Simulation summary

Ag4Al5 (100) surface (space group I4/mmm), 8.6 Å film | LDA (remark: doubtful) | density of states within about 0.2 eV of the Fermi level 0.324 states/eV per atom
HfTaSe2Te2 (space group Cm), two-dimensional structure, 2 layers | HSE03 | density of states within about 0.2 eV of the Fermi level 0.404 states/eV per atom
NiCu4Al5 (101) surface (space group P4/mmm), 8.7 Å film | mBEEF (remark: doubtful) | density of states within about 0.2 eV of the Fermi level 0.269 states/eV per atom
SrCa2Ir (space group Cmcm) | HSE06 | density of states within about 0.2 eV of the Fermi level 0.467 states/eV per atom
TiPt2CuAl2 (110) surface (space group P2/m), 11.3 Å film | HSEsol | density of states within about 0.2 eV of the Fermi level 0.329 states/eV per atom
Sn2SiGe2 (010) surface (space group C2/m), 7.6 Å film | WC | density of states within about 0.2 eV of the Fermi level 0.498 states/eV per atom
MnTa2S6 (space group C2/m) | SOGGA | density of states within about 0.2 eV of the Fermi level 0.295 states/eV per atom | spin polarisation near the Fermi level -64.63 % | largest spin moment on one atom 1.563 μB
Sc2PAs (space group R-3m), (11-20) surface, 5.6 Å film | HISS | density of states within about 0.2 eV of the Fermi level 0.228 states/eV per atom
VWSi4 (101) surface (space group P4/mmm), 8.8 Å film | r2SCAN | density of states within about 0.2 eV of the Fermi level 0.563 states/eV per atom
Sc3Se (space group Cmcm) | vdW-DF3-opt2 | density of states within about 0.2 eV of the Fermi level 1.066 states/eV per atom
SrRuAgP (space group P4/nmm) | LDA | density of states within about 0.2 eV of the Fermi level 0.482 states/eV per atom
Nb2CSb (11-20) surface (space group R-3m), 9.8 Å film | HSE12s | density of states within about 0.2 eV of the Fermi level 0.498 states/eV per atom
Pt4Ag (space group I4/m), (110) surface, 13.3 Å film | r²SCAN+rVV10 | density of states within about 0.2 eV of the Fermi level 1.277 states/eV per atom
GdTe2 (100) surface (space group P4/nmm), 11.0 Å film | PBEsol (remark: doubtful) | density of states within about 0.2 eV of the Fermi level 0.392 states/eV per atom | spin polarisation near the Fermi level 11.13 %
Ta3NbC (space group C2/m) | r²SCAN+SOC | density of states within about 0.2 eV of the Fermi level 0.625 states/eV per atom
Sr2Ag2In (101) surface (space group P4/mbm), 9.4 Å film | HISS | density of states within about 0.2 eV of the Fermi level 0.521 states/eV per atom
Y2AsSb, thin film exposing the (11-20) face, about 8 Å thick (on the ordered crystal's own axes), with La for the outermost Y | PBEsol | density of states within about 0.2 eV of the Fermi level 0.229 states/eV per atom
Y5PdIn4 (101) surface (space group P4/mmm), 13.8 Å film | PBEsol | density of states within about 0.2 eV of the Fermi level 0.849 states/eV per atom
Pt3TaTeSe7 (space group Pm), sheet, 2 layers | LDA | density of states within about 0.2 eV of the Fermi level 0.383 states/eV per atom
HfTaVC2 (11-20) surface (space group R3m), 9.3 Å film | vdW-DF3-opt1 | density of states within about 0.2 eV of the Fermi level 0.531 states/eV per atom
CuAl2Se4 (space group I-42m) | optB86b-vdW | density of states within about 0.2 eV of the Fermi level 0.577 states/eV per atom
LuNiAl2 (001) surface (space group Cmcm), 13.5 Å film | BLYP | density of states within about 0.2 eV of the Fermi level 0.575 states/eV per atom
ScCrAs2 (11-20) surface (space group R-3m), 3.8 Å film | LDA | density of states within about 0.2 eV of the Fermi level 0.755 states/eV per atom | spin polarisation near the Fermi level 70.30 % | largest spin moment on one atom 2.774 μB
TiNiGe2 (100) surface (space group P4/nmm), 5.5 Å film | HSE06 | density of states within about 0.2 eV of the Fermi level 0.489 states/eV per atom